Formula, System, Functional, Remark, Result
amorphous Al2O3 with 7.2 OH/nm², "reaction O-H* + MoO2Cl2 → O-MoO2Cl* + HCl at a full inhibitor layer of butylamine (bound by BuNH2 + OH* → C4H10N* + H2O; 3.6 per nm²), less one molecule per cell,, A = 1.11 nm² per cell", r²SCAN+rVV10, not checked against measurements; one patch of a glass that a learned potential made; the slab has a lower form, ΔE_rxn (separated reactants → adsorbed products) -1.16 eV
CH3(ads) → CH2(ads) + H(ads) on Si-terminated tetragonal WSi2(112), -, r²SCAN+rVV10//rev-vdW-DF2, not checked against measurements; the surface itself rearranges, reaction energy for separately adsorbed reactants and products 0.34 eV
the reaction CH2N* → CH2* + N* on Al-terminated θ-CuAl2(001), -, r²SCAN+rVV10//rev-vdW-DF2, not checked against measurements, reaction energy for separately adsorbed reactants and products -1.10 eV
dissociation step *MoN(CO)2 → *MoN(CO) + *CO on the (110) facet of Mo, -, optB88-vdW//rev-vdW-DF2, this method puts whole depositions too far uphill, reaction energy for separately adsorbed reactants and products 0.19 eV
Ru(cyclo[CCHCHCHCHCH])(chd)* → Ru(chd)* + cyclo[CCHCHCHCHCH]* on Ru(10-11), "chd: 1,3-cyclohexadiene", RPBE//rev-vdW-DF2, this method puts whole depositions too far uphill, reaction energy for separately adsorbed reactants and products -0.03 eV
SiHI* → SiH* + I* on the Si-terminated Mo3Si(110) surface, -, optB88-vdW//rev-vdW-DF2, not checked against measurements, reaction energy for separately adsorbed reactants and products -0.15 eV
amorphous TiO2 with 4.1 OH per nm², "reaction O-H* + HfCp(OMe)3 → O-Hf(OMe)3* + CpH (HfCp(OMe)3 = (cyclopentadienyl)trimethoxohafnium), 1.46 nm² cell", ωB97M-V//r²SCAN+rVV10, not checked against measurements; one patch of a glass that a learned potential made, "ΔE_rxn (separated reactants → adsorbed products) -1.77 eV; overall reaction energy, separated reactants to separated products -1.29 eV; reaction energy for desorption of the gaseous product 0.48 eV"
the reaction SiHCl* → SiCl* + H* on Si-terminated tetragonal MoSi2(112), -, rev-vdW-DF2, not checked against measurements; the surface itself rearranges, reaction energy for separately adsorbed reactants and products -0.14 eV
amorphous Ta2O5 with 4.7 OH/nm², "reaction O-H* + MoF6 → O-MoF5* + HF, A = 1.27 nm² per cell", r²SCAN+rVV10, not checked against measurements; one patch of a glass that a learned potential made; other bonds change too; the slab has a lower form, "ΔE_rxn (separated reactants → adsorbed products) -1.87 eV; overall reaction energy, separated reactants to separated products -1.31 eV; reaction energy for desorption of the gaseous product 0.56 eV"
5-coordinated surface site of GaF3 (01-12), "ligand transfer F* + HCl → Cl* + HF, which hands Cl to a top Ga atom (originally bonded to 5 F), surface area of 2.01 nm² per cell", r²SCAN+rVV10, not checked against measurements; the ligand ends on another atom, "overall reaction energy, separated reactants to separated products -0.21 eV"
clean Si(001)-(2×1) under +1.5% biaxial strain, "reaction Ge2H6(g) → GeH3* + GeH3* (dissociative adsorption; the two halves go to facing atoms of two dimer rows) at whichever two nearby dimer atoms give the lowest path (bare Si and bare Si), A = 2.44 nm² per surface cell", HSE06-D3(BJ)//r²SCAN+rVV10, not checked against measurements; the path was followed in a higher electronic state, E_rxn (product vs. separated reactants) -2.48 eV
the reaction CH2CCCHCHCHCO* → CH2CCCHCHCHC* + O* on Rh(211), -, rev-vdW-DF2, not checked against measurements, reaction energy for separately adsorbed reactants and products -0.46 eV
the reaction SiI(CH3)2* → SiICH3* + CH3* on Cu(111), -, r²SCAN+rVV10//rev-vdW-DF2, not checked against measurements; an adsorbate has partly split, reaction energy for separately adsorbed reactants and products 3.28 eV
α-cristobalite SiO2(101) with 4.9 single Si-OH groups per nm², "reaction O-Hf(OEt)3* → O-HfH(OEt)2* + MeCH=O (β-hydride elimination; following O-H* + Hf(OEt)4 → O-Hf(OEt)3* + EtOH; the grafted Hf is bonded to one O and one OH of the surface), A = 1.63 nm² per surface cell", rev-vdW-DF2//r²SCAN+rVV10, not checked against measurements, "reaction energy with products at infinite separation 2.68 eV; E_rxn, adsorbed final state, no desorption 1.86 eV; energy cost of desorbing the gaseous product from the surface 0.82 eV"
borosilicate glass (BSG) with 4 B atoms per 15 Si atoms (Si30B8O72 cell), "reaction B-O + H2O → B-OH + H-O of one molecule with one B-O bond, lowest among the bonds of this kind examined", r²SCAN+rVV10, this method missed its lab check on reaction energies; the glass is a bond-switching model, "reaction energy ΔE referenced to the isolated molecule and the bare glass, negative if favorable -0.87 eV"
"Cu2O(100) with bridging OH at an areal density of 5.6/nm², standing in for copper's native oxide", "reaction O-H* + Ru(acac)2(CO)2 → O-Ru(acac)(CO)2* + Hacac (Ru(acac)2(CO)2 = bis(acetylacetonato)dicarbonylruthenium), A = 1.43 nm² per cell", optB88-vdW//r²SCAN+rVV10, not checked against measurements, "ΔE_rxn (separated reactants → adsorbed products) -0.92 eV; overall reaction energy, separated reactants to separated products 0.52 eV; reaction energy for desorption of the gaseous product 1.43 eV"